First-principles data

We ran DFT (PBE) on Li2HfWO6 (space group C2) (+1.6% uniaxial strain along [001]) and found that its energy relative to the unstrained structure is 0.670 meV atom⁻¹ and its uniaxial normal stress (compression negative) is 1.522 GPa.
We ran DFT (PBE) on Ruddlesden-Popper Ba₂SnO₄ (space group I4/mmm, tetragonal) (ε_biax = -2.4% in the (001) plane) and found that its energy relative to the unstrained structure is 11.96 meV atom⁻¹ and its average in-plane stress (tensile positive) is -4.821 GPa.
We ran DFT (PBEsol) on ordered Cd₀.₅Hg₀.₅S₀.₅Te₀.₅ (space group P3m1, trigonal) (ε_biax = +1.6% in the (0001) plane, all other strains zero) and found that its energy relative to the unstrained structure is 4.364 meV atom⁻¹ and its average in-plane stress (tensile positive) is 1.550 GPa.
We ran DFT-LDA on CuInSSe (space group I2₁2₁2₁, orthorhombic) (ε_biax = -4.5% in the (001) plane, all other strains zero) and found that its energy relative to the unstrained structure is 50.91 meV atom⁻¹ and its average in-plane stress (tensile positive) is -9.062 GPa.